RPBE predicts that Al replacing Si at the (011) twin boundary in NiSi with the MnP structure (solute coverage of one atom per 0.66 nm²) (remark: not checked against measurements) has a segregation energy from a substitutional site in bulk NiSi (negative if bound) (most stable site) of 0.06 eV.